Simulation summary

HSE06 on r2SCAN geometries run on amorphous In-Zn oxide (In:Zn = 1:1), O atom (bonded to 1 In and 3 Zn; 3.45 Å from the defect) at an O vacancy (charge +2; the missing O was bonded to 1 In and 2 Zn; nearest metals Zn at 2.0 Å, Zn at 2.1 Å, In at 2.2 Å, Zn at 3.4 Å and Zn at 3.6 Å) (remark: such values missed their lab check; a learned potential made the glass) finished: ¹⁷O quadrupole coupling C_Q (eQV_zz/h) = 2.94 MHz
r2SCAN + one-dimensional multiphonon theory with HSE06 coupling run on A-type La2O3, antimony-for-lanthanum substitution (Sb_La), total spin moment of 0 μB in the +2 charge state and 1 μB in the +1 charge state, with a metastable structure in the +2 charge state (remark: one charge is never the lowest (negative U); from an extrapolated curve; other routes probably dominate; such values missed their lab check badly, and real capture can be far faster) finished: direct MPE electron capture cross section at 300 K (initial charge +2) = 3.7e-20 cm²
HSE06 on r2SCAN geometries run on amorphous Ga-Zn-O with Ga:Zn = 2:1, O atom (bonded to 2 Ga and 1 Zn; 2.67 Å from the defect) at an O vacancy holding two H (charge +2; as one H on metal and a hydroxyl; the missing O was bonded to 2 Ga and 1 Zn; nearest metals Ga at 1.8 Å, Ga at 1.9 Å, Zn at 3.2 Å, Ga at 3.4 Å and Ga at 3.5 Å) (remark: such values missed their lab check; a learned potential made the glass) finished: ¹⁷O quadrupole coupling C_Q (eQV_zz/h) = 5.28 MHz
HSE run on a Ge vacancy near the interface of SiO2 on relaxed Si0.25Ge0.75(001), 3.3 Å into the Si0.25Ge0.75 from interface 2, at a site bonded to 3 Ge + 1 Si (remark: one site in one model; a metastable level; the defect moves or rebonds away from this site; its rebonding leaves an atom further out short of a bond; not converged with the cell's size; this method missed its lab check; includes rebonding) finished: ΔQ = (Σ mi ΔR_i²)^½ between charge states -3 and -4 = 21.1 amu^½ Å
GGA-PBEsol run on perovskite-type BaZrO3 with 2 Bi and 1 vacancy, both on the Ba sublattice, per 8 formula units, lowest-energy arrangement found, stress-free relaxation, SG P4mm, pseudocubic axes chosen so a ≤ b ≤ c, single domain at 0 K with strain fixed (remark: the same calculation in r2SCAN+rVV10 missed its lab check; the cell is polar, so this may be a frozen ferroelectric's response) finished: Tr(ε_static)/3 = 30.6, εa(0) = 31.8, static dielectric constant along b = 31.8, static permittivity εc = 28.2
HSE06 on r2SCAN+rVV10 geometries run on polar orthorhombic (Pca21) Hf0.5Zr0.5O2 with Be on 3.12% of the cation sites and compensating vacancies on 1.56% of the O sites, in-plane cell vectors of the polar phase's (111) plane scaled by -2% biaxial strain, own orientation of lowest energy, one special quasi-random Zr16Hf15BeO63 cell (remark: not checked against measurements) finished: total energy relative to the ferroelectric orthorhombic (Pca2_1) film = 0.0 meV per formula unit
PBEsol on HSE06 geometries run on zinc blende BN, oxygen–silicon complex (O_N–Si_B), charge +1, spin 1/2, about Cs symmetry, nucleus: B with 4 N at 1.55 to 1.57 Å, 2.39 Å from the atom with the most spin, mean of 2 alike (remark: this charge is never the stable one) finished: isotropic ¹¹B hyperfine coupling constant = 14.3 MHz, A_dip(¹¹B) (A∥ = A_iso + 2A_dip) = 1.68 MHz, site spin magnetisation (Voronoi-cell integration) = 0.020 electrons
r²SCAN run on clean Ge(100)-p(2×2) buckled-dimer surface after addition of 12.5 Br atoms per nm², recoil ejection of GeBr2 from the surface, whole GeBr2 group kicked along the outward surface normal, 2 Ge–Ge bonds to the surface, group's Ge atom 1.57 Å below the topmost atom, 1.28 nm² cell, 0 K (remark: on a coarse k-mesh that may miss the band edges) finished: calculated pre-recoil slab bandgap = 1.41 eV
r2SCAN + one-dimensional multiphonon theory with HSE06 coupling run on cubic Y2O3 in Ia-3, Ca on Y's site, on the Y site with 6 O neighbours at a mean 2.28 Å, net spin 1 μB at charge 0 and 0 μB at charge -1 (remark: the same atoms are lower as another defect; depends on the cell's size; the host also self-traps holes; from an extrapolated curve; such values missed their lab check badly, and real capture can be far faster) finished: hole capture cross-section σp at 300 K via direct multiphonon emission, defect charge q = -1 before capture = 3.8e-15 cm²
LC-ωPBE-D3(BJ)/SMD//B3LYP-D4 run on the aqueous cleavage of the In-N bond of In(OH)2(H2O)-NHIn(OH)2(H2O) (a cluster model of InN) by HF2⁻, 3 further explicit waters, etchant at 1 mol/L, a path on which the metal first binds the new group (remark: this method missed its lab check; the metal has fewer neighbors than in many solids, so may react far more easily than its film; the metal may hold too few waters; ωB97M-V's barriers on metals are below measured ones; forms with a further bridge, which can be much lower, were left out) finished: activation free energy at 25 °C (largest rise from the reactants or any earlier minimum) = 62.1 kJ mol⁻¹, log10 of the Eyring rate constant per bond (s⁻¹) at 25 °C and 1 M etchant = 1.9
r2SCAN ΔSCF run on ordered Hf0.5Zr0.5O2 in Pc, tantalum–vacancy complex (Ta_Hf–V_Hf), polar orthorhombic phase, Hf and Zr in alternate (001) planes, charge -1, atom: Hf with 6 O at 2.01 to 2.22 Å, 3.9 Å from the defect (remark: such values missed their lab check, which had only other elements; the frozen core may make Hf's shifts 10 to 20% too large) finished: Hf 4f core-level shift (CLS) referenced to the ideal bulk crystal = -0.03 eV, initial-state component of the hafnium 4f XPS chemical shift, referenced to the defect-free host = -0.04 eV, final-state relaxation contribution to the Hf 4f BE shift from the perfect-lattice value = 0.01 eV
harmonic transition-state theory on optB88-vdW//rev-vdW-DF2 run on reaction MoCp(CO)2(NO)* → MoCp(CO)2* + NO* on Mo(321) precovered with 10.8 H per nm², surface cell area 1.67 nm² (remark: the same calculation in rev-vdW-DF2 missed its lab check on clean surfaces' barriers; an adsorbed state may be short-lived; a lower path, on which other bonds change too, may exist; may be too fast, as any rise to the separated fragments isn't counted) finished: log10(kf/s⁻¹) at 200 °C = 3.7, log10(kf/s⁻¹) at 300 °C = 5.3, log10(kf/s⁻¹) at 400 °C = 6.5
rev-vdW-DF2//r2SCAN+rVV10 run on (110) surface of RuAl with 1.0 terrace F per nm², etch step *RuF + *F → RuF2(g) (the Ru is an adatom, and takes F from the terrace), 1.00 nm² surface cell (remark: not checked against measurements; its electronic state is in doubt; r2SCAN+rVV10's magnetism here may be an artefact; the open-shell product is less sure) finished: overall activation energy with desorption included, taken as the largest climb from any state to a later one = 4.80 eV
rev-vdW-DF2 run on reaction Al(Me-amd)(CH3)* → Al(Me-amd)* + CH3* on Al-terminated NiAl(100), Me-amd: N,N'-dimethylacetamidinate (remark: this method missed its lab check; the barrier may be too low, as DFT didn't follow the whole path) finished: activation barrier relative to the adsorbed reactant = 1.02 eV
harmonic transition-state theory on optB88-vdW//rev-vdW-DF2 run on elementary step HCOOH* → CHOH* + O* on CO-covered Ir(111) with 7.8 preadsorbed CO per nm², surface cell area 1.03 nm² (remark: the same calculation in rev-vdW-DF2 missed its lab check on clean surfaces' barriers; the layer rearranges into a higher form than its reference, and a lower one may exist; the barrier may be too high, as the path starts above the reactants' lowest state) finished: log10 of the reverse rate coefficient in s⁻¹ per surface site at 300 °C, for unit coverages of the reacting species = 5.6
r2SCAN+rVV10 run on α-AlF3(01-12) + 1 AlF3, added Al atom (originally bonded to 5 F) carrying 3 NH2 (the surface has 3 F fewer), 1.92 nm² surface cell finished: Bader charge on Al = 2.57 e, total Bader charge on the ligands = -2.36 e, outward shift of the Al atom = 0.11 Å, smallest bond length linking the aluminum atom to the surface = 1.91 Å, number of bonds anchoring the aluminum atom to the surface that remain = 1
harmonic transition-state theory on optB88-vdW//rev-vdW-DF2 run on Langmuir–Hinshelwood step Si3H8* + Br* → SiH3SiH2SiH2* + HBr* on Br-precovered (7.4 Br per nm²), Si-terminated Mo3Si(110), surface cell area 1.35 nm² (remark: the same calculation in rev-vdW-DF2 missed its lab check on clean surfaces' barriers; the barrier may be too high, as the path starts above the reactants' lowest state; the layer rearranges into a higher form than its reference, and a lower one may exist) finished: log10 of the reverse rate coefficient in s⁻¹ per surface site at 300 °C, for unit coverages of the reacting species = -5.3
PBEsol + Kubo-Greenwood run on Ti30Si45O25 with an amorphous structure, melt-and-quench structure, atoms held fixed (remark: the same calculation in r2SCAN missed its lab check on glasses; glasses richer in Si come out far too low; its elements have begun to separate, so it may depend on the cell's size; a learned potential made the glass) finished: residual resistivity ρ0 = 248 uOhm cm
HSE run on a Si vacancy near the interface of Al2O3 on 4H-SiC(0001), 4.0 Å into the 4H-SiC from interface 2, the C face, (000-1), of 4H-SiC against Al2O3, at a site bonded to 4 C (remark: one site in one model; the defect moves or rebonds away from this site; involves a charge that breaks a bond of the interface's own) finished: net magnetic moment (spin only) in charge state -3 = 1 μ_B, minimum C–C distance across the vacancy (q = -3) = 1.56 Å, largest atomic Hirshfeld spin population, on C, charge state -3 = 0.48 μ_B
B2GP-PLYP-D3(BJ)//ωB97X-D3(BJ) run on vapor-phase elimination of atomic Cl from SeCl(NiPr2) to give Se(NiPr2) (remark: not checked against measurements) finished: D_0 = 2.43 eV
r2SCAN-D4/SMD//B3LYP-D4 run on aqueous Si-Br hydrolysis on post-halogen-etch Si (Si(SiH3)3-Br cluster) with H3O⁺ as the acid, extra explicit waters: 2, etchant: 1 M, mechanism: associative (remark: this method missed its lab check; probably too high, as the hydronium must stay beside the bond) finished: Gibbs energy change ΔG for forming the prereaction complex from the separated reactants at 25 °C = 36.9 kJ mol⁻¹, ΔG(INT) vs. separated reactants (adduct, 25 °C) = 62.8 kJ mol⁻¹, product-complex free energy at 25 °C, referenced to the free reactants = 66.5 kJ mol⁻¹
r2SCAN + harmonic transition-state theory run on •C≡Si_3 centre near the polar-face 4H-SiC/SiO2 interface, 0.8 Å into the 4H-SiC from interface 2, the C face, (000-1), of 4H-SiC against SiO2, total charge 0, reaction: C-H → bare C + H in a nearby bond (remark: one path at one site in one model; only H's modes are counted; no tunnelling; the same calculation in HSE06 missed its lab check) finished: hydrogen/deuterium rate ratio of the back reaction at 125 °C = 3.2
GGA-PBEsol run on β-Si3N4(0001) with surface densities of 6.0 nm⁻² for NH2 and 6.0 nm⁻² for NH, band of the symmetric N-H stretch of weakly hydrogen-bonded NH2 bonded to Si (one mode per cell) at the reacting site before the step N-H* + SiHCl3 → N-SiHCl2* + HCl, cell area 1.5 nm² (remark: not checked against measurements) finished: absolute IR intensity A per cell (E-field perpendicular to the surface) = 2.7 km/mol
rev-vdW-DF2//r2SCAN+rVV10 run on TaCl5 adsorbed on bare Si0.5Ge0.5(100), with buckled dimers (p(2×2)), coverage 0.82 per nm², intact (remark: the same calculation in r2SCAN+rVV10 missed its lab check; partly dissociated, with a bond stretched by over 18%; one random arrangement of the alloy) finished: adsorption energy E_ads (negative = exothermic) = -1.70 eV